FeCo2Ni [P4/mmm], cell parameters taken from WCo2Ni
functional: DFT (r2SCAN)
DOS within ~0.2 eV of E_F: 0.742 states/eV per atom
mean carrier speed at the Fermi energy: 4.055 10⁵ m/s
electron spin polarization in an energy window around E_F: -66.27 %
Hill-averaged shear modulus G_H: 58.85 GPa
Young's modulus E in the Hill approximation: 157.9 GPa
C11: 186.1 GPa